Computed values

- PbTi2O5 [C2, No. 5], cell parameters taken from BaTi2O5: MACE-MPA-0 (machine-learned potential) lowest optical phonon at the zone centre (negative if imaginary) -34.33 cm⁻¹
- CdAt2 [R-3m, No. 166]: HSE06+D3 lattice constant a 4.371 Å, lattice constant c 21.66 Å, density 7.402 g/cm³, mean distance to the nearest neighbour 3.086 Å, shortest distance from Cd to its first shell of neighbours 3.086 Å, longest distance from Cd to its first shell of neighbours 3.086 Å
- ZrCuGeSi [P4/nmm, No. 129]: SevenNet-l3i5 (machine-learned potential) bulk modulus 122 GPa
- HfTiS2Se2 [P2/m]: rVV10 volume 23 Å³ per atom
- Hf3TaC [Pm-3m]: PBEsol density of states within about 0.2 eV of the Fermi level 0.921 states/eV per atom
- aluminum antimonate [Cmmm, No. 65], cell parameters taken from AlAsO4: TASK calculated smallest direct gap 5.291 eV
- PbRu2O6 [P-31m, No. 162], cell parameters taken from PbMn2O6: LDA density of states within about 0.2 eV of the Fermi level 0.640 states/eV per atom
- RbZnAs [P4/nmm, No. 129]: HSE06 volume 27 Å³ per atom
- ordered Ga0.8Al0.2P [R3m, No. 160]: PBEsol elastic constant C13 41.60 GPa, elastic constant C33 172.9 GPa, elastic constant C44 45.47 GPa, Poisson's ratio (Hill average) 0.249, Vickers hardness (empirical estimate) 7.764 GPa, longitudinal speed of sound in a polycrystal 6.373 km/s
- Hf3AgAu2Zn6 [Immm, No. 71]: PBEsol bulk modulus 133 GPa
- NbMo2C2 [R-3m]: PBEsol (remark: without LO-TO splitting) top optical phonon 660 cm⁻¹
- Sr2AuAl [R3m, No. 160], cell parameters taken from Sr2PdAl: r²SCAN resistivity at 300 K 41 μΩ cm
- Al3BAs3Sb [P3m1]: MACE-MPA-0 (machine-learned potential) energy of formation -0.1 eV per atom
- SrIn2SnO6 [R-3, No. 148]: r2SCAN+D3(BJ) volume 15 Å³ per atom
- In3Ga5Se5S3 [P3m1, No. 156], +1.5% isotropic strain within the (0001) plane: r2SCAN+rVV10 calculated band gap 0.9 eV
- Mg2CdZnTe4 [Cm, No. 8], uniaxially strained by +1.5% along [010], zero transverse strain: r²SCAN (remark: without LO-TO splitting) top optical phonon 260 cm⁻¹